We ran HSE06 ΔSCF on r2SCAN+rVV10 geometries on a Cl atom (in Cl5Ta; bonded to Ta; Cl-Ta 2.26 Å) of reacted TaCl5 (inserted into a surface Si-O bond) on dried a-SiO₂ slab with a free OH coverage of 1.4 nm⁻² and strained Si exposed at the surface (θ = 0.69 nm⁻²) (remark: its lab check passed, but had no case like this; one small patch, and a learned potential made the glass; the surface is metastable, as it has a lower form; other products may be lower) and found that its Cl 2p3/2 core-electron binding energy (CEBE) from the adsorbate-free substrate's vacuum level on a scale anchored to one measured line is 205.33 eV.
We ran optB88-vdW//rev-vdW-DF2 on the reaction SiCl2OC(CH3)(CHC(CH3)(O))* → acac* + SiCl2* on Ru/Si-terminated CsCl-type RuSi(110) (acac: acetylacetonate) (remark: not checked against measurements) and found that its reaction energy at infinite separation of the adsorbed species is 0.60 eV.
When the aqueous reaction of NH₃ with the Si model cluster SiH₃-SiH₃ that cleaves its Si–Si bond (with 3 extra water molecules treated explicitly, 1 mol L⁻¹ etchant, direct pathway involving no adduct) is calculated with LC-ωPBE-D3(BJ)/SMD//B3LYP-D4 (remark: this method missed its lab check), the ΔGRC relative to isolated reactants (T = 25 °C) is 28.3 kJ/mol, the Gibbs free energy of the intermediate (bond cleaved, new group on the central atom) relative to the separated reactants at 25 °C is 144.9 kJ/mol, the Gibbs free energy of TS2 (2 H transfers) relative to the separated reactants at 25 °C is 153.0 kJ/mol and the ΔG of the product complex vs. separated reactants (25 °C) is -31.9 kJ/mol.
We ran r2SCAN+rVV10 on wurtzite GaN co-doped with Zn (16.7% of cation sites) and Nb (8.33% of cation sites) (stress-free, Ga₃₆Zn₈Nb₄N₄₈ SQS supercell, one configuration) (remark: not checked against measurements) and found that its ε11^S (static, ⊥ c) is 10.91 and its static k value along c at fixed strain is 12.32.
When a Zn atom (bonded to 5 O at 2.06 to 2.09 Å) in amorphous In-Zn oxide (In:Zn = 1:5) (defect-free, quenched sample 1) is calculated with r2SCAN with semicore states (remark: such values missed their lab check; a learned potential made the glass), the QCC C_Q for Zn-67 is 15.2 MHz.
When O-deficient, Mg-doped monoclinic HfO₂ (P21/c), 6.25% of cation sites holding Mg and 3.12% of O sites empty for charge neutrality (in-plane cell vectors of the polar phase's (001) plane scaled by 0% biaxial strain, own orientation of lowest energy, one special quasi-random Hf₃₀Mg₂O₆₂ cell) is calculated with r2SCAN+rVV10, the theoretical density is 9.764 g/cm^3 and the effective polar-mode frequency is 348 cm-1.
We ran HISS on a-InGaZnO₄ containing one V_O (site-averaged value) (remark: a learned potential made the glass; not checked against measurements; some of its traps are shallow in r2SCAN, and may ionise in a larger cell) and found that its transition level (0/2+) below Ec is 0.18 eV, its E_CBM − ε(+2/0), with any energy-lowering hop made in each charge state is 0.06 eV and its depth of the +2/0 charge-transition level below the conduction-band minimum, same site for both charge states is 0.32 eV.
We ran rev-vdW-DF2 on C₂H₄(ads) on CoAl(110) with Al/Co termination (remark: this method missed its lab check on binding energies) and found that its ΔG of adsorption at 200 °C and a pressure of 10 Pa, harmonic adsorbate model is -0.16 eV, its ΔG of adsorption at 300 °C and a pressure of 10 Pa, harmonic adsorbate model is 0.09 eV and its ΔG of adsorption at 400 °C and a pressure of 10 Pa, harmonic adsorbate model is 0.35 eV.
When the gas-phase reaction ZnH(NEt2) → ZnH(NHEt) + C2H4 is calculated with PBE0-D3(BJ) (remark: not checked against measurements), the ΔH(298 K) of reaction is 95.6 kJ/mol and the reaction entropy at 298 K and 1 bar is 170 J/(mol K).
When gaseous GeHEt⁺ (doublet, cation of: ethylhydridogermanium) is calculated with ωB97X-D3(BJ), the distance from the germanium centre to a ligand hydrogen atom is 1.554 Å, the distance from the germanium centre to a ligand carbon atom is 1.949 Å and the C–Ge–H angle is 116 deg.
When the aqueous conversion of [Ru(C6H5O7)(H2O)3] (octahedral, doublet, ligand bound by 1 alcohol O and 2 carboxyl O, protonated at carboxyl O) to [Ru(C6H6O7)(OH)(H2O)3] (octahedral, doublet, ligand bound by 1 alcohol O and 1 carboxyl O, protonated at carboxyl O ×2) (balanced by liquid water; ligand, in any protonation state: citrate) is calculated with r2SCAN-D4/SMD//B3LYP-D4 with no outer waters (remark: not checked against measurements), the standard Gibbs free energy change at 25 °C is 25.7 kJ/mol.
We ran ωB97M-V/SMD//B3LYP-D4 on the H₂PO₄⁻-induced splitting of the Si–N bond of the water-solvated silicon nitride cluster SiF₃-NHSiH₃ (plus 3 explicit H2O, etchant conc. 1 M, proceeding associatively) (remark: this method missed its lab check; ωB97M-V's Si-N barriers are far below those from measured etch rates) and found that its Δ‡G at 25 °C (greatest increase from the reactants or any preceding local minimum) is 39.2 kJ/mol and its log10 of the Eyring rate constant per bond (s⁻¹) at 25 °C and 1 M etchant is 5.9.
When an O atom (bonded to 2 In, 1 Ga and 1 Zn at 1.97 to 2.23 Å) in amorphous 4:1:1 indium-gallium-zinc oxide (pristine, quenched model 4) is calculated with HSE06 on r2SCAN geometries (remark: such values missed their lab check; a learned potential made the glass), the nuclear quadrupole coupling constant C_Q of ¹⁷O is -2.40 MHz.
We ran RPBE//r2SCAN+rVV10 on the reaction H* + H* → H2(g) (recombinative desorption) at neighbouring atoms of two dimers in one row (Si-H and Sn-H) on H-covered Si(001)-2×1 (2.36 nm² cell) (remark: r2SCAN+rVV10 missed its lab check on barriers) and found that its Ea is 1.38 eV, its ΔE‡_rev (adsorbed products) is 0.13 eV and its overall kinetic barrier for reaction and desorption (largest cumulative climb between any state and a later one) is 1.38 eV.
When a freestanding polar orthorhombic (Pmn2_1) HfO₂ (110) slab with 5 cation layers (indices for (a, b, c) = (3.4, 5.1, 3.8) Å, 1 HF(ads) per 47 Å² on each side) is calculated with r2SCAN+rVV10 (remark: not checked against measurements; sensitive to the arrangement of H), the abs(E_vac(top face) − E_vac(bottom face)) is 0.00 eV and the IE shift vs. bare film (from bulk Ev, avg. of both faces) is 0.50 eV.
When a C atom (in C5H9O2; bonded to H, O and 2 C) of reacted acetylacetone (enol) (turned into C5H9O2 (with H from the slab, on Si)) on Si(110), with one H on each top Si atom (coverage 0.80 per nm²) is calculated with r2SCAN+rVV10 (remark: other products may be lower), the d(C–H) is 1.10 Å, the d(C–O) is 1.46 Å, the min. C-C bond distance is 1.50 Å, the max. C-C bond distance is 1.52 Å and the height h above the top non-H atom of the adsorbate-free slab is 2.6 Å.